Simulation summary

| formula | symmetry | case | method | result |
|---|---|---|---|---|
| BaF3 | Pmmn | (001) surface, ending in 2 F over Ba | r²SCAN | energy of occupied surface states above the valence band maximum 0.12 eV; directionally averaged tensile surface stress 1.2 N/m |
| kröhnkite (Na2Cu(SO4)2·2H2O) | - | (100) face, terminated by half a layer of CuO2, with H beneath | r²SCAN | energy of occupied surface states above the valence band maximum 0.14 eV; offset of the empty surface band minimum below the bulk CBM 0.60 eV; directionally averaged tensile surface stress 0.6 N/m |
| Bi3AuO6 | P2/m | (110) surface, ending in O over O and O | r²SCAN | energy of occupied surface states above the valence band maximum 0.42 eV; directionally averaged tensile surface stress 0.1 N/m |
| Sc3AlO6 | R-3, #148 | (11-20) face, terminated by half a layer of Sc, with O beneath | r²SCAN | energy of occupied surface states above the valence band maximum 0.13 eV; offset of the empty surface band minimum below the bulk CBM 1.72 eV; directionally averaged tensile surface stress 0.0 N/m |
| LaCoSeO6 | P312, #149 | (11-22) face, O-terminated, with 2 O beneath | r²SCAN+U | energy of occupied surface states above the valence band maximum 0.12 eV; offset of the empty surface band minimum below the bulk CBM 0.90 eV; directionally averaged tensile surface stress 2.0 N/m |
| Cs2Al2O(PO4)2 | P-1, #2 | (1-10) face, O-terminated, with Cs and P beneath | r²SCAN | energy of occupied surface states above the valence band maximum 0.48 eV; directionally averaged tensile surface stress 0.3 N/m |
| Ca3V2O8 | C2/m, #12 | (201) face, O-terminated, with 2 O beneath | r²SCAN | energy of occupied surface states above the valence band maximum 0.22 eV; directionally averaged tensile surface stress 0.8 N/m |
| SrV3O7 | Pmmn, #59 | (101) face, terminated by O (out of VO), with 2 O, Sr, V (out of VO) and 2 O beneath | r²SCAN+U | energy of occupied surface states above the valence band maximum 0.29 eV; offset of the empty surface band minimum below the bulk CBM 0.16 eV; directionally averaged tensile surface stress 0.4 N/m |
| palmierite-type Ba3Nb2O8 | - | (10-11) face, terminated by half a layer of Ba, with Ba and O beneath | r²SCAN | energy of occupied surface states above the valence band maximum 0.26 eV; directionally averaged tensile surface stress 0.1 N/m |
| SrS3 | P-421m, #113 | (001) face, terminated by 2 S, with S beneath | r²SCAN | energy of occupied surface states above the valence band maximum 0.49 eV; directionally averaged tensile surface stress 0.6 N/m |
| K2BeF4 | Pnma | (100) surface, ending in KF over K | r²SCAN | energy of occupied surface states above the valence band maximum 0.40 eV; directionally averaged tensile surface stress -0.3 N/m |
| NiSnTeO6 | P-31c | (10-10) surface, ending in NiO2 (out of NiTeO4) over TeO2 (out of NiTeO4) and Sn2O4 | r²SCAN+U | energy of occupied surface states above the valence band maximum 0.57 eV; directionally averaged tensile surface stress 0.4 N/m |
| NaH | Fm-3m, #225 | (110) face, terminated by half a layer of NaH, with NaH beneath | r²SCAN | energy of occupied surface states above the valence band maximum 0.13 eV; directionally averaged tensile surface stress 0.2 N/m |
| NaNb6O15F | Amm2, #38 | (010) face, Nb2O3-terminated, with O beneath | r²SCAN | energy of occupied surface states above the valence band maximum 0.63 eV; directionally averaged tensile surface stress 3.6 N/m |
| BaZn2Si2O7 | Cmcm, #63 | (110) face, terminated by 2 O, with Si beneath | r²SCAN | energy of occupied surface states above the valence band maximum 0.51 eV; directionally averaged tensile surface stress -0.2 N/m |
| CeHf3O8 | P-1, #2 | (102) face, CeHfO6-terminated, with 2 Hf beneath | r²SCAN | energy of occupied surface states above the valence band maximum 0.17 eV; offset of the empty surface band minimum below the bulk CBM 0.29 eV; directionally averaged tensile surface stress 1.8 N/m |
| Cs2In2(Te4O10)(TeO3)2 | P-1, #2 | (11-1) face, O-terminated, with O (out of CsO2), CsO (out of CsO2) and Te beneath | r²SCAN | energy of occupied surface states above the valence band maximum 0.12 eV; directionally averaged tensile surface stress 0.5 N/m |
| CaSnO2S | P4mm | (100) surface, ending in half a plane of SnOS over CaO | r²SCAN | energy of occupied surface states above the valence band maximum 0.52 eV; directionally averaged tensile surface stress 0.7 N/m |
| CaNbF7 | P21/m, #11 | (010) face, F-terminated, with F and CaNbF3 beneath | r²SCAN | energy of occupied surface states above the valence band maximum 0.21 eV; directionally averaged tensile surface stress 1.0 N/m |
| Rb2BiMoO4(PO4) | Ibca, #73 | (101) face, terminated by half a layer of O, with O, half a layer of O and Rb beneath | r²SCAN | energy of occupied surface states above the valence band maximum 0.41 eV; directionally averaged tensile surface stress 0.5 N/m |
| AgSiTeO6 | C2/c, #15 | (010) face, Si-terminated, with 2 O and 2 O beneath | r²SCAN | energy of occupied surface states above the valence band maximum 0.29 eV; directionally averaged tensile surface stress -1.4 N/m |
| YWO4 | Cmmm, #65 | (111) face, O-terminated, with O and YW beneath | r²SCAN+U | energy of occupied surface states above the valence band maximum 0.40 eV; directionally averaged tensile surface stress 1.5 N/m |
| BaBiO2I | Cmcm | (010) surface, ending in half a plane of I over Ba and Bi | r²SCAN | energy of occupied surface states above the valence band maximum 0.10 eV; directionally averaged tensile surface stress 0.1 N/m |
| tetragonal SrBi2Ta2O9 | - | (103) face, terminated by half a layer of SrO2, with TaO3 beneath | r²SCAN | energy of occupied surface states above the valence band maximum 0.12 eV; directionally averaged tensile surface stress 0.0 N/m |